DFT results

At the r2SCAN on HSE06 geometries level, the complex formed by O-site F and Ti-site Al in tetragonal SrTiO3 (I4/mcm, #140) (charge +1, spin 1/2, on the O site with 4 Sr and 2 Ti at a mean 2.49 Å, about C1 symmetry, nucleus: F with 1 Al at 2.00 Å, 1 Ti at 2.20 Å and 2 Sr at 2.64 to 2.72 Å, part of the defect, 2.64 Å from the atom with the most spin) (remark: some of the distortion may be the host's own; in a test radical the isotropic part was over 25% off the all-electron value) shows an isotropic part of the fluorine-19 hyperfine coupling of -17.6 MHz and an axial component b of the fluorine-19 hyperfine interaction (A∥ = a_iso + 2b) of 0.67 MHz. According to DD-PBE0 on HSE06 geometries, the complex formed by a Ga vacancy and O-site F in beta-Ga2O3 (C2/m, #12) (charge 0, spin 1, on the Ga site with 4 O at a mean 1.84 Å and the O site with 3 Ga at a mean 1.91 Å, about C1 symmetry, nucleus: F with 2 Ga at 1.95 to 1.97 Å, part of the defect, 7.39 Å from the atom with the most spin) has an isotropic part of the fluorine-19 hyperfine coupling of -0.08 MHz, an axial component b of the fluorine-19 hyperfine interaction (A∥ = a_iso + 2b) of 1.21 MHz and a N↑ − N↓ in the atom's Voronoi cell of 0.001 electrons. According to HSE06, the complex formed by C-site F and Si-site Al in 4H-SiC (4H polytype, charge +1, spin 1/2, on the hexagonal site of Si and the quasi-cubic site of C, about Cs symmetry, nucleus: F with 1 Si at 1.77 Å and 1 Al at 1.95 Å, part of the defect, 2.48 Å from the atom with the most spin) (remark: this charge is never the stable one; in a test radical the isotropic part was over 25% off the all-electron value) has an isotropic part of the fluorine-19 hyperfine coupling of 1688 MHz and an axial component b of the fluorine-19 hyperfine interaction (A∥ = a_iso + 2b) of 66.4 MHz. At the PBEsol on HSE06 geometries level, the complex formed by a H interstitial and O-site F in periclase (MgO) (charge +1, spin 1/2, about C3v symmetry, nucleus: F with 1 H at 1.98 Å and 3 Mg at 2.05 Å, part of the defect, 1.98 Å from the atom with the most spin) (remark: this charge is never the stable one; in a test radical the isotropic part was over 25% off the all-electron value) shows an isotropic part of the fluorine-19 hyperfine coupling of 559 MHz and an axial component b of the fluorine-19 hyperfine interaction (A∥ = a_iso + 2b) of 94.2 MHz. At the DD-PBE0 on HSE06 geometries level, Ca on Al's site next to F on O's site in α-Al2O3 (R-3c) (charge -1, spin 1/2, about C1 symmetry, nucleus: F with 1 Al at 1.72 Å and 1 Ca at 2.09 Å, part of the defect, 2.66 Å from the atom with the most spin) (remark: this charge is never the stable one) shows an isotropic part of the fluorine-19 hyperfine coupling of 984 MHz, an axial component b of the fluorine-19 hyperfine interaction (A∥ = a_iso + 2b) of 124 MHz and a N↑ − N↓ in the atom's Voronoi cell of 0.136 electrons.